{"formula": "HfO2 (amorphous, 6.7 surface F per nm²)", "case": "surface Hf atom (bonded to 7 O, and to F of the adsorbate; 3.8 Å below the adsorbate-free surface's top heavy atom) beside intact adsorbed F2, coverage 0.84 × 10¹⁴ cm⁻²", "xc": "PBEsol ΔSCF on r2SCAN+rVV10 geometries", "remark": "its lab check passed, but had no case like this; one small patch, and a learned potential made the glass; the surface is metastable, as it has a lower form; partly dissociated, with a bond stretched by over 18%; its calibration, in a metal, may not carry over; at best metastable, as a reacted form is lower; less sure for a transition metal in a compound", "Hf 4f7/2 binding energy (referenced to the vacuum level of the adsorbate-free surface, calibrated to one measured line) [eV]": 22.08}